tetragonal Rh₅NiAl₄ [No. 123]; r²SCAN; DOS within ~0.4 eV of EF 0.384 states/eV per atom; spin polarization near the Fermi level -43.58 %; maximum local spin moment 1.103 μ_B